Within HSE, orthorhombic Be3HgS2Te2 [No. 35] is found to have a theoretical energy band gap of 1.48 eV.
Within r²SCAN, tetragonal GeO8SiSnZr [No. 119] is found to have an effective mass of electrons of 0.43 m0.
orthorhombic CNaNpO5(100) [No. 31] (4.9 Å film) was studied in MACE-MPA-0 (machine-learned potential), where its specific surface energy equals 0.67 J/m^2.
Within GGA-PBEsol, monoclinic Fe5Ga(100) [No. 12] (13.8 Å film) is found to have a work function φ of 4.23 eV.
The (0001) surface of Mg3Ni2In2 [R-3m] (13.9 Å film) was studied in PET-OMat-S (machine-learned potential), where its specific surface energy equals 0.81 J/m^2.
V_Hg^{×} in monoclinic mercuric molybdate [No. 15] (24-atom cell) was studied in GGA-PBEsol (remark: doubtful: the moment doesn't fit the electron count, so bands are partly filled on this k-mesh), where its total spin moment per cell equals 1.259 μ_B and its largest atomic spin magnetic moment equals 0.451 μ_B.
orthorhombic Cd3HgO4 [No. 31] was studied in MACE-MPA-0 (machine-learned potential), where its ΔE_f equals -0.94 eV per atom.
Within r²SCAN+rVV10+SOC, V_Pd^{×} (14-fold site) in rhombohedral AlCaGa2Pd4 [No. 166] (32-atom cell, from the pure elements) is found to have a formation energy of 1.72 eV.
Within GGA-PBEsol, a neutral O vacancy (site 1 of 3) in ZrTi2O6 [C2] (36-atom cell) is found to have a theoretical largest energy gap near the Fermi level of 2.872 eV and a theoretical E_gap (HOMO-LUMO) of 0.887 eV.
cubic In2Rh(111) [No. 225] (10.9 Å film) was studied in WC+SOC, where its theoretical energy band gap equals 0.00 eV.
Within r²SCAN+SOC, trigonal tungsten monohydride [No. 164] is found to have a density of states within about 0.4 eV of the Fermi energy of 0.338 states/eV per atom.
Within GGA-PBEsol, Sb_Mn in θ-manganese mononitride (1 in 16) is found to have a density of states within about 0.4 eV of the Fermi energy of 0.538 states/eV per atom, a spin polarization ratio near the Fermi energy of 1.26 %, a total spin moment per cell of 2.896 μ_B and a largest atomic spin magnetic moment of 2.862 μ_B.